First-principles data

Q: What does RPA@PBEsol give for tetragonal CoCr2Ge (space group P4/mmm) (remark: doubtful: it includes the strain energy of another functional's geometry)?
A: The enthalpy of formation is 0.03 eV/atom.

Q: What does PET-OMat-S (machine-learned potential) give for orthorhombic Co2NbRu2Zr (space group Imm2)?
A: The enthalpy of formation is -0.21 eV/atom.

Task: estimate the optPBE-vdW result for tetragonal Ag4HfSc3 (space group P4/mmm).
Answer: enthalpy of formation -0.19 eV/atom

Task: estimate the WC result for hexagonal CoMnSi (space group P-62m) (remark: doubtful: it includes the strain energy of another functional's geometry).
Answer: enthalpy of formation -0.43 eV/atom

Q: What does PET-OMAD-S (machine-learned potential) give for rhombohedral Nb2Ru5 (space group R-3m)?
A: The enthalpy of formation is 0.14 eV/atom.

Q: What does r2SCAN+D3(BJ) give for tetragonal AuLi2S2 (space group I4/mmm)?
A: The enthalpy of formation is -0.86 eV/atom.

Q: What does SOGGA give for tetragonal Ge2Ti2W (space group P4/mbm)?
A: The enthalpy of formation is -0.59 eV/atom.

Q: What does DFT-HSE06 give for Ni7Sn3 (space group C2/m) (remark: doubtful: it includes the strain energy of another functional's geometry)?
A: The enthalpy of formation is -0.15 eV/atom.

Q: What does DFT-HSE06 give for orthorhombic CoGe3Pd3Ti2 (space group Amm2) (remark: doubtful)?
A: The enthalpy of formation is -0.62 eV/atom.

Q: What does DFT-r2SCAN give for cubic KO3Ru (space group Pm-3m) (remark: doubtful)?
A: The enthalpy of formation is -1.31 eV/atom.

Q: What does TM give for hexagonal FeP2Ta6 (space group P-62m)?
A: The enthalpy of formation is -0.51 eV/atom.

Q: What does r2SCAN+rVV10 give for Mn6S4SeTe (space group Cm) (remark: not the ground state; doubtful: it includes the strain energy of another functional's geometry)?
A: The enthalpy of formation is -0.93 eV/atom.

Q: What does DFT-PBEsol give for Cs2PdS2 (space group Immm)?
A: The enthalpy of formation is -0.94 eV/atom.

Q: What does DFT-PBEsol give for orthorhombic Ba3Ge2Zn2 (space group Immm)?
A: The enthalpy of formation is -0.46 eV/atom.

Task: estimate the MACE-MPA-0 (machine-learned potential) result for orthorhombic AgCsPdSe2 (space group Imm2).
Answer: enthalpy of formation -0.40 eV/atom

Task: estimate the DFT-r2SCAN result for orthorhombic KSe6U2 (space group Immm).
Answer: enthalpy of formation -1.38 eV/atom

Task: estimate the rev-vdW-DF2 result for trigonal Ga7InSSe7 (space group P3m1).
Answer: enthalpy of formation -0.56 eV/atom

Task: estimate the DFT-PBEsol result for hexagonal AuC2HgZr4 (space group P-6m2).
Answer: enthalpy of formation -0.71 eV/atom

Task: estimate the rev-vdW-DF2 result for GeF4 (space group C2/c).
Answer: enthalpy of formation -2.32 eV/atom

Task: estimate the DFT-HSE06 result for Y2Cu2S5 (space group P42/m).
Answer: enthalpy of formation -1.24 eV/atom

Task: estimate the PET-OMat-S (machine-learned potential) result for tetragonal Hg3Se4Sn (space group I4/mmm).
Answer: enthalpy of formation -0.16 eV/atom

Q: What does PET-OMAD-S (machine-learned potential) give for monoclinic HgMg3S6Zn2 (space group Cm)?
A: The enthalpy of formation is -1.01 eV/atom.

Q: What does SevenNet-0 (machine-learned potential) give for orthorhombic AgAl3CuNi3 (space group Pmm2)?
A: The enthalpy of formation is -0.32 eV/atom.

Q: What does TPSS give for Cd2PCl (space group R3m) (remark: doubtful: it includes the strain energy of another functional's geometry)?
A: The enthalpy of formation is -0.32 eV/atom.

Task: estimate the DFT (LDA) result for trigonal Cu3Ga2Ti5 (space group P3m1) (remark: doubtful: it includes the strain energy of another functional's geometry).
Answer: enthalpy of formation -0.01 eV/atom

Task: estimate the DFT-PBEsol result for rhombohedral Ag5Co2Ru3 (space group R-3m).
Answer: enthalpy of formation 0.79 eV/atom

Q: What does rVV10 give for trigonal HfPt2Se5Te (space group P3m1)?
A: The enthalpy of formation is -0.57 eV/atom.

Task: estimate the DFT-PBEsol result for tetragonal HgMg3N2O (space group P4/mmm).
Answer: enthalpy of formation -1.00 eV/atom

Q: What does DFT-HSE06 give for monoclinic calcium thiosilicate (Ca2SiS4) (space group P21/m)?
A: The enthalpy of formation is -1.61 eV/atom.

Task: estimate the DFT-PBEsol result for CSi3 (space group P-4m2).
Answer: enthalpy of formation 0.24 eV/atom

Task: estimate the DFT-r2SCAN result for triclinic Ga3W2 (space group P-1).
Answer: enthalpy of formation 0.16 eV/atom

Q: What does DFT-r2SCAN give for rhombohedral Ge3Se2Sn2Te3 (space group R-3m)?
A: The enthalpy of formation is -0.13 eV/atom.